First-principles data

crystal, symmetry, functional, remark, ΔHf [eV/atom]
Mg₄KP₃, "P4/mmm, tetragonal", r²SCAN, -, -0.78
In₂SrO₄, "P2₁, monoclinic", MACE-MPA-0 (machine-learned potential), -, -2.00
Ta3Sc2Zn, P4/mmm, r2SCAN+SOC, -, 0.14
Sb₂Te, "P4/nmm, tetragonal", HSE06+D3(BJ), -, 0.16
IrMoNb₂, "Fm3̄m, cubic", AM05, -, -0.27
V₃NbNi₄, "I4/mmm, tetragonal", RPA@r2SCAN, -, -0.11
Zn4TaNbN6, Cm, HSE06, -, -0.55
V2MoO8, Cm, r²SCAN, -, -2.30
MoWGe₂Si₂, "Cm, monoclinic", SCAN, doubtful: it includes the strain energy of another functional's geometry, -0.21
PdAgO₂, "Pmmm, orthorhombic", WC, -, -0.30
CdLiAs, "R3̄m, rhombohedral", BEEF-vdW, -, -0.31
Zn₄MgS₅, "I4̄, tetragonal", PBEsol, -, -0.94
GaIn₅P₂Sb₄, "Cm, monoclinic", PET-MAD-S 1.6 (machine-learned potential), -, -0.24
MgZnSi2Sb3P, P1, PBEsol, -, -0.04
Cd₂Na₃Cl₇, "I4/mmm, tetragonal", r2SCAN+D3(BJ), -, -1.63
MgZrF6, Fm-3m, mBEEF, -, -3.98
Li₃Ba, "Pmmm, orthorhombic", HSE06, doubtful: it includes the strain energy of another functional's geometry, 0.06
NiPtNb₂, "I4/mmm, tetragonal", r2SCAN+rVV10, -, -0.43
ZnMgSSe, "P4/mmm, tetragonal", HSE06, -, -1.03
In₆Pt, "P4/mmm, tetragonal", BEEF-vdW, -, -0.12
PbSn₂Ir₃, "R32, rhombohedral", LDA, -, -0.09
Si2Se3S, P21, r2SCAN+D4, -, -0.58
Y₃Si₂N₃O₄, "I4̄m2, tetragonal", r²SCAN, -, -2.49
TiTe₃, "P2₁/m, monoclinic", HSE06+D3(BJ), -, -0.61
GaCu₂Zr, "P4/mmm, tetragonal", TPSS, doubtful: it includes the strain energy of another functional's geometry, -0.19
Sn2CuIn, P4/mmm, vdW-DF-cx, -, 0.21
MgHfSiO5, C2/c, PBEsol, -, -3.05
ZrHfCSe, "R3m, rhombohedral", PBEsol, -, -1.28
Ag₂BaGeS₄, "I222, orthorhombic", PBEsol, -, -0.81
GaPtSr, "P6̄m2, hexagonal", WC, -, -0.79
ScSiSe₃, "R3̄, rhombohedral", r2SCAN+D3(BJ), -, -1.23
CdHgMgS₃, "Imm2, orthorhombic", r²SCAN, -, -0.90